We ran scalar-relativistic LDA on an isolated pair of neutral Li and Zn atoms (lowest electronic state found, relative to the separate atoms) (remark: not checked against measurements) and found that its interaction energy (0.3 Å apart) is 749.5 eV, its interaction energy (0.35 Å apart) is 512.0 eV, its interaction energy (0.4 Å apart) is 365.4 eV, its interaction energy (0.45 Å apart) is 269.7 eV, its interaction energy (0.5 Å apart) is 203.4 eV and its interaction energy (0.6 Å apart) is 118.9 eV.
When the recoil ejection of SiF3 from the surface of Si(111):H (1 H per top Si) + 3.5 HF/nm² (single trajectory, recoil energy 4.498 eV, whole SiF₃ group kicked along the outward surface normal, 1 Si–Si bond to the surface, group's Si atom 0.93 Å below the topmost atom, 1.15 nm² cell, 0 K) is calculated with r2SCAN molecular dynamics, the magnetic moment within the SiF3's atomic spheres (at 16.3 fs) is 0.00 μB, the magnetic moment within the SiF3's atomic spheres (at 35.8 fs) is 0.00 μB, the magnetic moment within the SiF3's atomic spheres (at 58.3 fs) is 0.00 μB, the magnetic moment within the SiF3's atomic spheres (at 91.3 fs) is 0.00 μB and the magnetic moment within the SiF3's atomic spheres (at 151.3 fs) is 0.44 μB.
When an N atom (bonded to C and N) of gaseous 1,2,4-triazole (free molecule) is calculated with r2SCAN+rVV10, the bond length N-C is 1.32 Å and the bond length N-N is 1.35 Å.
We ran r2SCAN (VASP) on As_Si at the (0001) double Shockley stacking fault (2SSF) of type (6,2) in hexagonal SiC (P6₃mc, No. 186) (4H polytype, Zhdanov notation read towards the Si face, charge state +1) (remark: not checked against measurements; uncertain by about 0.01 eV from the potential step across the fault) and found that its segregation energy (on the site nearest the fault plane, negative if bound, from the bulk's cubic site, from the side of the polar fault on which the guest's energy is lower) is 0.088 eV and its segregation energy (on the lowest site near the fault, negative if bound, from the bulk's cubic site, from the side of the polar fault on which the guest's energy is lower) is 0.023 eV.
When the reaction HfCl4 → HfCl3* + Cl* at a full inhibitor layer of pyridine (bound by pyridine → C5H4N* + ½ H2; 4.6 per nm²), less one molecule per cell, on Mo(110) (clean surface) (lateral cell area: 1.54 nm²) is calculated with r2SCAN+rVV10 (remark: an unconfirmed saddle; the inhibitors move aside, over an unknown barrier), the reacting Hf-Cl distance at the transition state is 3.57 Å and the reacting Cl-Mo distance at the transition state is 2.61 Å.
When a Zn-on-Ga antisite defect in monoclinic InGaZnO₄ (P2/m, No. 10) (ordered-cation model, ground-state structure for each q) is calculated with HSE06 (remark: not checked against measurements), the transition level above valence band (+1/0) is 0.08 eV, the pressure coefficient of the transition level's height above the valence band (+1/0) is -21 meV/GPa and the pressure coefficient of the transition level's depth below the conduction band (+1/0) is 44 meV/GPa.
When face-centered tetragonal In ((111)-oriented single crystal, current in the (111) plane at 90° to [1-10], completely diffuse boundary scattering at the surfaces) is calculated with r2SCAN + a Boltzmann size-effect model (remark: not checked against measurements), the square-wire resistivity at 295 K (5 nm wide) is 25.3 μΩ cm, the square-wire resistivity at 295 K (10 nm wide) is 17.3 μΩ cm and the square-wire resistivity at 295 K (20 nm wide) is 13.5 μΩ cm.
When gaseous IrF3(NH2) (name: amidotrifluoroiridium) is calculated with PBE0-D3(BJ)//ωB97X-D3(BJ), the electronic energy of the doublet relative to the quartet is 0.34 eV.
When Ce-doped antipolar orthorhombic Pbca Hf₀.₅Zr₀.₅O₂ with 6.25% of the cation sites occupied by Ce (0% biaxial strain relative to the polar phase's (001) plane, lowest-energy orientation for this phase, one Hf₁₅Zr₁₅Ce₂O₆₄ SQS cell) is calculated with r2SCAN+rVV10, the effective coordination number of O is 3.4 and the mean bond length of O is 2.147 Å.
We ran rev-vdW-DF2 on adsorbed OH on the (111) surface of copper (simulation cell of 0.9 nm² in the surface plane) and found that its work function (1.1 per nm²) is 4.58 eV, its mean Bader charge per adsorbate (1.1 per nm²) is -0.58 e, its work function (4.4 per nm²) is 3.90 eV, its mean Bader charge per adsorbate (4.4 per nm²) is -0.59 e, its work function (6.7 per nm²) is 4.01 eV and its mean Bader charge per adsorbate (6.7 per nm²) is -0.58 e.
When an O atom (bonded to 2 In and 2 Zn; 3.43 Å from the defect) at an O vacancy holding two H (charge +2; as one H on metal and a hydroxyl; the missing O was bonded to 2 In and 2 Zn; nearest metals In at 2.0 Å, Zn at 2.1 Å, In at 2.7 Å, Zn at 3.3 Å and Zn at 3.4 Å) in amorphous In-Zn oxide (In:Zn = 2:1) is calculated with LAK on r2SCAN geometries (remark: such values missed their lab check; a learned potential made the glass), the quadrupole coupling C_Q of ¹⁷O is 2.66 MHz.
When tetragonal SrAg₂Ge₂ (I4/mmm, No. 139) (at the r2SCAN equilibrium geometry) is calculated with LAK + Boltzmann transport with a constant relaxation time (remark: the same calculation in r2SCAN missed its lab check on Hall coefficients for a constant mean free path; a component's sign depends on the scattering that is assumed), the ordinary weak-field Hall coefficient at 295 K (negative if electron-like) (field along a) is -1.06 ×10⁻¹⁰ m³/C, the ordinary weak-field Hall coefficient at 295 K (negative if electron-like) (field along c) is -0.686 ×10⁻¹⁰ m³/C and the ordinary weak-field Hall coefficient at 295 K (negative if electron-like) (averaged over directions) is -0.936 ×10⁻¹⁰ m³/C.
We ran ωB97M-V/SMD//B3LYP-D4 on NH₃-promoted aqueous hydrolysis of the Si–H bond in a Si(SiH₃)₃-H cluster representing silicon (microsolvated by 3 extra waters, 1 mol/L etchant, associative route) (remark: this method missed its lab check) and found that its electronic energy of the reactant complex relative to the separated reactants is -24.2 kJ/mol, its electronic energy of the first transition state relative to the separated reactants (Si-O forms and H transfer) is 19.8 kJ/mol, its electronic energy of the intermediate relative to the separated reactants (adduct) is 8.9 kJ/mol, its electronic energy of the second transition state relative to the separated reactants (Si-H breaks and 2 H transfers) is 57.2 kJ/mol and its electronic energy of the product complex relative to the separated reactants is -47.8 kJ/mol.
We ran HSE06 ΔSCF on an O atom (bonded to 1 H at 0.96 Å and 1 Si at 1.60 Å with an angle of 127°; 3.5 Å into the amorphous SiO2 from the interface) in a stack of SiO₂ film on the Si(110) substrate in model 2 (remark: atoms' shifts narrowly missed their lab check; one small model of the interface) and found that its core-level O 1s binding-energy shift (relative to the mean line inside the amorphous SiO2) is 0.18 eV.
When the Al self-interstitial in alpha-Al₂O₃ (charge -2, spin 1/2, about C3 symmetry, nucleus: O with 3 Al at 1.75 to 1.80 Å, 2.96 Å from the atom with the most spin, mean of 3 alike) is calculated with r2SCAN on HSE06 geometries (remark: the state is in doubt; in a test radical the isotropic part was over 25% off the all-electron value), the isotropic ¹⁷O hyperfine coupling a is -43.5 MHz and the axial ¹⁷O hyperfine coupling b (A∥ = a + 2b) is -7.22 MHz.
When antiperovskite Y₃TlC (at the r2SCAN equilibrium geometry) is calculated with LAK + Boltzmann transport with a constant relaxation time (remark: the same calculation in r2SCAN missed its lab check on Hall coefficients for a constant mean free path; its Fermi surface is small, so slight doping could change this greatly), the ordinary weak-field Hall coefficient at 295 K (negative if electron-like) is -229 ×10⁻¹⁰ m³/C.